| Formula | Symmetry | Method | Result |
|---|---|---|---|
| VBiEu₂O₆ | Cmc2₁ | r2SCAN | mean Bader basin volume (Eu) 17.6 Å³; mean Bader basin volume (Bi) 20.4 Å³; mean Bader basin volume (V) 8.1 Å³; mean Bader basin volume (O) 15.5 Å³ |
| C₁₀H₁₂N₂O₁₀S₂Zn | P2₁/c | r²SCAN+rVV10 | mean Bader basin volume (N) 14.9 Å³; mean Bader basin volume (H) 3.8 Å³; mean Bader basin volume (Zn) 8.7 Å³; mean Bader basin volume (C) 9.6 Å³; mean Bader basin volume (O) 16.5 Å³; mean Bader basin volume (S) 5.0 Å³ |